tetragonal CoSe4Sr2 (P4/nmm, No. 129) by r²SCAN => magnetic moment per atom 0.00 μB/atom
CNCl (Pmmn) by r2SCAN+rVV10 => bulk modulus 11 GPa
CrAlSi2 (Cmcm) by r²SCAN => V/N 13.6 Å³ per atom
trigonal AlMnScSe4 (P3m1, No. 156) by r2SCAN+rVV10 => bulk modulus 43 GPa
Sr2SnWO6 (P-62c) by r²SCAN => maximum magnetic moment on an individual atom 0.38 μ_B, volume magnetization μ_0M 0.00 T, ferromagnetic stabilization energy relative to the lowest competing magnetic order -6 meV per magnetic atom
cubic CrGe2V (Fm-3m, No. 225) by r²SCAN => magnetic moment per atom 0.17 μB/atom
monoclinic MnNiSc6 (P2_1/m, No. 11) by r²SCAN => mass per unit volume 3.77 g/cc, E_compound − E_competing phases 47 meV atom⁻¹, cohesive energy of the solid 4.11 eV atom⁻¹, electronic DOS g(E_F) 0.72 per eV per atom
orthorhombic Br2Sr (Pnma, No. 62) by r²SCAN => bulk modulus 21 GPa